{"compound": "Ge4MoTi", "space_group": "C2/m", "system": "neutral molybdenum-site vacancy, 36-atom cell, from the pure elements", "method": "r2SCAN+SOC", "remark": "doubtful: it includes the strain energy of another functional's geometry", "defect formation enthalpy ΔHf [eV]": 2.98}
{"compound": "ordered Ga0.75Al0.25P0.5As0.5", "space_group": "Cmm2", "system": "neutral gallium on the arsenic site, 32-atom cell, from the pure elements", "method": "DFT (r2SCAN)", "defect formation enthalpy ΔHf [eV]": 2.80}
{"compound": "In2Ga2S3Se", "space_group": "R3m", "system": "neutral Se vacancy, 32-atom cell, from the pure elements", "method": "rVV10", "defect formation enthalpy ΔHf [eV]": 2.68}
{"compound": "ordered In0.75Ga0.25As0.75Sb0.25", "space_group": "Pmm2", "system": "neutral antimony-site vacancy, 32-atom cell, from the pure elements", "method": "DFT (r2SCAN)", "defect formation enthalpy ΔHf [eV]": 1.99}
{"compound": "FeMg2O6Ru", "space_group": "R3", "system": "neutral magnesium-site vacancy (site 1 of 2), 40-atom cell, from the pure elements", "method": "DFT (r2SCAN)", "remark": "doubtful: the cells may be in different spin or electronic states, so their differences needn't come from the stated change", "defect formation enthalpy ΔHf [eV]": 6.27}
{"compound": "AlMg2Pt4Si3", "space_group": "P-4m2", "system": "neutral platinum on the magnesium site, 40-atom cell, from the pure elements", "method": "DFT (LDA)", "remark": "doubtful: it includes the strain energy of another functional's geometry", "defect formation enthalpy ΔHf [eV]": 0.84}
{"compound": "Nb6RhW", "space_group": "Pm-3", "system": "neutral tungsten-site vacancy, 32-atom cell, from the pure elements", "method": "hybrid DFT (HSE06)", "remark": "doubtful: it includes the strain energy of another functional's geometry", "defect formation enthalpy ΔHf [eV]": 2.92}
{"compound": "F6OsRb2", "space_group": "P-3m1", "system": "neutral copper interstitial, 27-atom cell, from the pure elements", "method": "r2SCAN+rVV10", "remark": "doubtful: the cell's symmetry or starting geometry may have kept it from a lower structure", "defect formation enthalpy ΔHf [eV]": 2.33}